First-principles data

## CdZn2S2Se (space group No. 160)
DFT-PBEsol results
E_form: -0.68 eV/atom

## Rb2MgI3Cl (space group No. 71)
r2SCAN+D3(BJ)-ATM results
E_form: -1.86 eV/atom

## Y2SSeH2 (space group P-3m1)
DFT-r2SCAN results
E_form: -1.72 eV/atom

## GeSn8C (space group R3m)
MACE-MPA-0 (machine-learned potential) results
E_form: 0.34 eV/atom

## LaRhP (space group I41md)
DFT-r2SCAN results
E_form: -1.40 eV/atom

## MgCd2Te3 (space group No. 6)
optB86b-vdW results
remark: doubtful: it includes the strain energy of another functional's geometry
E_form: -0.53 eV/atom

## RbBrF6 (space group No. 166)
DFT (LDA) results
E_form: -2.00 eV/atom

## Co2Al2SiGe (space group Imma)
r2SCAN+rVV10 results
E_form: -0.34 eV/atom

## ScZr3Al2 (space group P-4m2)
AM05 results
E_form: -0.20 eV/atom

## Cu3GeN (space group No. 221)
DFT-r2SCAN results
E_form: 0.43 eV/atom

## CaInMnF6 (space group No. 149)
DFT-PBEsol results
E_form: -2.68 eV/atom

## MgPb2SnTe4 (space group P2/m)
DFT-r2SCAN results
E_form: -0.55 eV/atom